tetragonal Th4O4SeS3 (space group I4mm) by HSE03 (remark: doubtful: it includes the strain energy of another functional's geometry) -> energy relative to the composition-weighted average of ThOSe and ThOS in their P4/nmm forms 8.438 meV atom⁻¹